Simulation summary

HSE06 run on Au3Cu (R-3m), (11-20) surface, 5.7 Å film finished: work function = 4.69 eV
HISS+SOC run on BaRh2B2 (I4/mmm), (1 0 1) surface, film thickness 7.3 Å finished: work function = 3.83 eV
BEEF-vdW run on CoNi (P-6m2), (11-20) surface, film thickness 3.7 Å finished: work function = 4.71 eV
HISS run on CoNi2 (Immm), (0 0 1) surface, film thickness 14.7 Å (remark: doubtful: the cells may be in different spin or electronic states, so their differences needn't come from the stated change) finished: work function = 4.15 eV
PBEsol run on CrFe3Ir4 (I4/mmm), (100) surface, 3.7 Å film (remark: doubtful) finished: work function = 5.11 eV
PBEsol run on SrPd2InSn, (100)-oriented film, ~9 Å thick, indexed on the ordered crystal's axes, outermost Sn replaced by Si finished: work function = 3.69 eV
vdW-DF-C09 run on Fe2Pt3Ni (P4/mmm), (1 1 0) surface, film thickness 7.6 Å finished: work function = 4.86 eV
r²SCAN+SOC run on GdAl2Si2 (P-3m1), (11-20) surface, film thickness 8.3 Å finished: work function = 4.06 eV
PBEsol run on Ba2Sr7, (10-11)-oriented film, approx. thickness: 10 Å, orientation: {811} (parent cubic basis), substitution: Eu for outermost Sr finished: work function = 2.52 eV
HSE06 run on Ni8ZnSi2 (Immm), (0 0 1) surface, film thickness 10.6 Å finished: work function = 4.90 eV
HISS run on Ti2Ag (I4/mmm), (1 0 1) surface, film thickness 14.1 Å finished: work function = 3.20 eV
HSE06 run on Ir, (0001) film, about 13 Å thick, with Pt for the outermost Ir finished: work function = 5.64 eV
HSE06 run on hexagonal USi2, (11-20) surface, film thickness 10.0 Å (remark: doubtful) finished: work function = 3.82 eV [expt.: USi2 (phase not stated): work function 3 eV (thermionic emission)]
LDA run on CoSi (Pnma), (1 0 0) surface, film thickness 10.6 Å finished: work function = 5.13 eV [expt.: CoSi (P213): work function 4.87 eV (polycrystal)]
LDA run on Mg4Rh2Ag3 (P-3m1), (0001) surface, film thickness 8.4 Å finished: work function = 4.11 eV
PBEsol run on Zr2PdAl, (110)-oriented film, ≈11 Å thick, Al → Si substitution at the outermost Al sites finished: work function = 3.70 eV
HSE06 run on FePt8 (I4/mmm), (1 1 0) surface, film thickness 11.7 Å (remark: doubtful) finished: work function = 5.45 eV
BLYP run on WCr (P4/nmm), (001) surface, 12.0 Å film finished: work function = 3.25 eV
LDA run on layered hexagonal MgMoN2, (11-20) surface, film thickness 4.3 Å finished: work function = 4.13 eV
HSE06 run on Mg5Pd (P4/mmm), (1 1 0) surface, film thickness 9.1 Å finished: work function = 3.74 eV
PBEsol run on Rh3Sn4 (C2/m), (1 0 0) surface, film thickness 18.8 Å finished: work function = 4.29 eV
PBEsol run on Hf2CoNi6 (C2/m), (0 0 1) surface, film thickness 11.9 Å finished: work function = 5.00 eV
HISS run on CmAs (Fm-3m), (0 0 1) surface, film thickness 5.8 Å finished: work function = 3.47 eV
r2SCAN run on MgZrRh (Pnma), (001) surface, 12.2 Å film finished: work function = 3.44 eV
TASK run on AlB2As3 (I-4m2), (1 0 0) surface, film thickness 5.3 Å finished: work function = 4.87 eV
PBEsol run on DyNiIn2 (Cmcm), (0 1 0) surface, film thickness 10.2 Å finished: work function = 3.17 eV
PBEsol run on HfGe (Cmcm), (1 1 0) surface, film thickness 10.4 Å finished: work function = 3.11 eV
HSE06 run on ZrTi2Mn (P4/mmm), (110) surface, 8.5 Å film finished: work function = 4.01 eV
HISS run on SrAu4ZnIn, (100)-oriented film, ≈7 Å thick, Au → Cu substitution at the outermost Au sites finished: work function = 3.97 eV
SG4 run on TiNbMo4 (Cmmm), (0 1 0) surface, film thickness 14.3 Å finished: work function = 3.87 eV
PBEsol run on ScIr2Ga4 (R-3m), (0001) surface, film thickness 20.7 Å finished: work function = 4.18 eV
PBEsol run on Sr5Ga2 (C2/c), (1 0 0) surface, film thickness 9.0 Å finished: work function = 2.42 eV